Calculated properties

rev-vdW-DF2 run on monoclinic NbS3Se5Sn3 in #6 (remark: doubtful: the average over energy may be far from the value at the Fermi level itself, and can even change the other way) finished: density of states within about 0.4 eV of the Fermi level = 0.226 states/eV per atom
DFT-LDA run on MnPt9Au2 in P4/mmm, +1.5% biaxial strain in the (100) plane finished: density of states within about 0.4 eV of the Fermi level = 1.029 states/eV per atom, spin polarisation near the Fermi level = 9.83 %, largest spin moment on one atom = 3.466 μB